Computed values

CuSiPS [R3m] by MACE-MPA-0+D3(BJ) (machine-learned potential) => stiffness matrix element C44 27.65 GPa, Poisson's ratio (Voigt–Reuss–Hill average) 0.370, polycrystalline longitudinal elastic wave velocity v_l 5.942 km s⁻¹, shear sound speed (polycrystalline) 2.700 km s⁻¹, Debye temperature from elastic constants 350.5 K